{"formula": "CoSiZr", "sg": "P4/nmm", "case": "arsenic replacing silicon, 1 of 8 replaced", "xc": "SG4", "substitutional energy [eV]": -0.18}
{"formula": "Ag₂GeSe₄Zn", "sg": "I4̄", "case": "tin replacing germanium, 1 of 5 replaced", "xc": "r²SCAN", "substitutional energy [eV]": -0.29}
{"formula": "Al₂In₅Sb₇", "sg": "Cm", "case": "gallium replacing indium (site 1 of 5), 1 of 15 replaced", "xc": "r2SCAN+D3(BJ)", "substitutional energy [eV]": 0.02}
{"formula": "CGe₅Si₂", "sg": "Cmm2", "case": "arsenic replacing carbon, 1 of 4 replaced", "xc": "r²SCAN", "substitutional energy [eV]": -1.92}
{"formula": "Ba₂Cu₃LaO₇", "sg": "P4mm", "case": "chlorine replacing oxygen (site 3 of 4), 1 of 28 replaced", "xc": "GGA-PBEsol", "remark": "doubtful", "substitutional energy [eV]": 1.50}
{"formula": "L12 FePd₃", "case": "yttrium replacing palladium, 1 of 24 replaced", "xc": "AM05", "remark": "doubtful: it includes the strain energy of another functional's geometry", "substitutional energy [eV]": -0.91}
{"formula": "Sc2SbSe", "sg": "Pnma", "case": "Sn substituting for Sb, 1 in 8", "xc": "DFT-LDA", "remark": "doubtful: it includes the strain energy of another functional's geometry", "substitutional energy [eV]": 0.84}
{"formula": "Sn₂Sr₃Zn₂", "sg": "C2/m", "case": "yttrium replacing strontium (12-fold site), 1 of 15 replaced", "xc": "r²SCAN", "substitutional energy [eV]": 0.11}